First-principles data

We ran PBEsol on randomly placed Zn atoms on Si sites in NiSi [Pnma] (concentration 12% on the silicon sublattice, 6.2 per 100 sites overall) (remark: a cell changed shape, which a film might not allow) and found that its typical distance from Zn to the nearest Zn is 3.13 Å, its typical distance from Zn to the nearest Si is 2.61 Å, its typical distance from Zn to the nearest Ni is 2.38 Å, its typical distance from Si to the nearest Si is 2.61 Å, its typical distance from Si to the nearest Ni is 2.26 Å and its typical distance from Ni to the nearest Ni is 2.62 Å.